DFT results

Crystal & Symmetry & Method & Minimum first-shell coordination distance d$_{min}$ of Sb [Å] & d$_{max}$ from Sb to its first coordination shell [Å] \\
\hline
In$_6$P$_4$SbAs & Cm & r2SCAN & 2.735 & 2.774 \\
ordered In$_{0.25}$Al$_{0.75}$Sb$_{0.5}$As$_{0.5}$ & Cm & r2SCAN & 2.600 & 2.747 \\